Computed values

Pd$_{3}$Ni$_{5}$O$_{12}$ (R3) by r2SCAN+U with the gap of HSE06, with independent particles -> 365 nm k value of the film 1.49, n (film, λ = 365 nm) 3.77
PtCuO$_{2}$ (Pmna) by r2SCAN+U with the gap of HSE06, with independent particles -> 365 nm k value of the film 1.21, n (film, λ = 365 nm) 3.00
ordered BaSb$_{1.5}$As$_{0.5}$ (Pm) by r2SCAN, with independent particles -> 365 nm k value of the film 2.02, n (film, λ = 365 nm) 2.54
AuSr$_{2}$Si$_{3}$ (Pmma) by r2SCAN, with independent particles -> 365 nm k value of the film 2.28, n (film, λ = 365 nm) 2.73
AlTaSi (Cmcm) by r2SCAN+D4, with independent particles -> 365 nm k value of the film 2.78, n (film, λ = 365 nm) 4.01
ReW$_{2}$Ti (Pmma) by r2SCAN, with independent particles -> 365 nm k value of the film 2.93, n (film, λ = 365 nm) 3.66
InRu$_{5}$Sc$_{4}$ (R-3m) by r2SCAN, with independent particles -> 365 nm k value of the film 2.33, n (film, λ = 365 nm) 3.35
RhSiSe (P21/c) by r2SCAN+rVV10 with the gap of HSE06, with independent particles -> 365 nm k value of the film 1.94, n (film, λ = 365 nm) 4.06